1. HfZrO (P3m1): r²SCAN (remark: without LO-TO splitting) ω_max(Γ) 413 1/cm
2. C2GeSi7 (R3m, no. 160): PET-OMAD-S (machine-learned potential) (remark: without LO-TO splitting) ω_max(Γ) 725 1/cm